DFT results

We ran r2SCAN meta-GGA on SrPo [Fm-3m] and found that its formation energy is -1.8 eV per atom.
We ran perturbation theory (r2SCAN) on GaPSZn [R3m, #160] and found that its electronic permittivity, as AMSET was given it is 7.2.